Computed values

crystal, space group, system, theory, remark, result
monoclinic CGe2Si, Pm, "neutral V_C defect (site 1 of 3), 24 atoms per supercell, pure elements as reference", MACE-MPA-0 (machine-learned potential), -, ΔEf -0.04 eV
tetragonal NiRuSi2Sr2, P-4m2, -, HSE12s, -, theoretical VBM–CBM gap 0.00 eV
rhombohedral IrKS2, R-3m, "neutral V_Ir defect, calculated in a cell of 28 atoms", DFT (LDA), "doubtful: the moment doesn't fit the electron count, so bands are partly filled on this k-mesh", theoretical maximum gap around the Fermi energy 0.989 eV; theoretical energy separation between the highest filled and lowest empty states 0.000 eV
TiCu2Al, P63/mmc, -, PET-OMAD-S (machine-learned potential), without LO-TO splitting, highest Γ-point phonon frequency 350 1/cm
orthorhombic CHf6N5, Cmmm, -, DFT (PBEsol), -, V/N 11.5 Å³/atom
NbSe6Zr2, -, "I_Se defect (next to 1 Nb and 2 Zr) in a sheet, 1/18 substitution", DFT (r2SCAN), "doubtful: the cells may differ in a second way, such as a distortion that only some of them made, so their differences needn't come from the stated change", cell length a 3.727 Å; unit cell dimension b 19.41 Å; change in the in-plane area per atom 1.408 %
cubic GeRu2Ti, Fm-3m, "(110)-oriented surface, 10.6-Å-thick slab", DFT (LDA), doubtful: it includes the strain energy of another functional's geometry, surface energy γ 2.64 J m⁻²
rhombohedral CoNi3Pt, R3m, "(11-20)-oriented surface, 6.4-Å-thick slab", DFT (LDA), -, theoretical VBM–CBM gap 0.00 eV
tetragonal CN4NbTi4, I4/mmm, "neutral Ti_Nb defect, calculated in a cell of 50 atoms", DFT (PBEsol), -, electronic density of states near the Fermi level (within about 0.4 eV) 0.407 states/eV per atom
UCoGe, Pnma, "(010) surface, 8.7 Å film", rVV10, -, electronic density of states near the Fermi level (within about 0.2 eV) 1.393 states/eV per atom; spin polarisation near the Fermi level 53.18 %; max. atomic spin moment ms 1.108 μ_B
La5In2As, I4/mcm, "Sb substituting for As, 1 in 4", DFT (r2SCAN), -, substitution energy 0.00 eV
MoO2Cl2, -, "N substituting for O (site 2 of 2) in a sheet, 1 in 8", DFT (r2SCAN), -, substitution energy 4.63 eV
SnGe14Si, P3m1, "neutral Si-on-Sn antisite, 64-atom cell", HISS, -, theoretical maximum gap around the Fermi energy 0.602 eV; theoretical energy separation between the highest filled and lowest empty states 0.602 eV
tetragonal Al2Pd5U, I4/mmm, -, hybrid DFT (HSE06), -, electronic density of states near the Fermi level (within about 0.4 eV) 0.207 states/eV per atom; spin polarisation near the Fermi level 11.80 %; max. atomic spin moment ms 1.933 μ_B
monoclinic GeSe3Sn, P2_1/c, -, PET-OMAD-S (machine-learned potential), doubtful: it includes the strain energy of another functional's geometry, formation energy from the elements -0.31 eV atom⁻¹
LaHfAu2Ga2, P-6m2, -, MACE-MPA-0 (machine-learned potential), -, V/N 21.1 Å³/atom
tetragonal Ni3RuTi4, P4/mmm, "Co_Ni defect (site 2 of 3), 1/12 substitution", DFT (PBEsol), -, electronic density of states near the Fermi level (within about 0.4 eV) 1.179 states/eV per atom; spin polarisation near the Fermi level 0.49 %; total magnetic moment per cell 0.461 μ_B; max. atomic spin moment ms 0.396 μ_B
monoclinic Ca2GeRhSn, C2/m, -, hybrid DFT (HSE06), -, electronic density of states near the Fermi level (within about 0.2 eV) 0.310 states/eV per atom
orthorhombic AuRh2Y5, Fmmm, -, optB88-vdW, -, electronic density of states near the Fermi level (within about 0.4 eV) 0.907 states/eV per atom
tetragonal Au12InPd3, P4/mmm, "neutral In_Pd defect (site 1 of 2), calculated in a cell of 32 atoms", DFT (PBEsol), -, electronic density of states near the Fermi level (within about 0.4 eV) 0.349 states/eV per atom
BiSO, I4/mmm, -, DFT (PBEsol), -, GH 21.17 GPa; aggregate Young's modulus Y (VRH) 58.38 GPa; elastic stiffness constant C11 147.1 GPa; elastic stiffness constant C12 86.89 GPa; elastic stiffness constant C13 39.54 GPa
Pt6In8Si, R-3, -, AM05, -, electronic density of states near the Fermi level (within about 0.4 eV) 0.256 states/eV per atom
rhombohedral CaHfN2, R-3m, "Mg_Ca defect, 1/16 substitution", HSEsol, -, theoretical maximum gap around the Fermi energy 1.346 eV; theoretical energy separation between the highest filled and lowest empty states 1.346 eV
CoNi2, P-3m1, "(0001) surface, 12.0 Å film", PBEsol+SOC, -, net magnetic moment μ 1.01 μ_B/atom
tetragonal NdTe2, P4/nmm, -, DFT (PBEsol), -, max. atomic spin moment ms 3.056 μ_B
MgCd3S2Te2, Cm, -, GLLB-SC, doubtful, harmonic mean of the directional hole effective masses 0.352 m_e
rhombohedral perovskite KNbO3, -, "vanadium replacing niobium, V doping level: 14.3%", hybrid DFT (HSE06), -, cell length a 5.655 Å; unit-cell edge length c 6.977 Å; average distance from the impurity site to the 6 nearest atoms 1.969 Å; ΔV_atom/V_atom -0.342 %
BaCuCrAs2, I-4m2, "(100) surface, 6.1 Å film", hybrid DFT (HSE06), doubtful: it includes the strain energy of another functional's geometry, surface energy γ 0.95 J m⁻²
monoclinic ClF7Ge2Sn, Cm, -, r2SCAN+rVV10, -, V/N 16.9 Å³/atom
cubic Ge2Ir, Fm-3m, -, DFT (r2SCAN), -, cell length a 5.919 Å
SnSi3, Cm, -, DFT (r2SCAN), -, isotropic aggregate VS 3.466 km/s; Debye temperature from elastic wave velocities 389.5 K
rhombohedral CrCsTe2, R-3m, "(11-20)-oriented surface, 6.2-Å-thick slab", HSEsol, -, net magnetic moment μ 0.75 μ_B/atom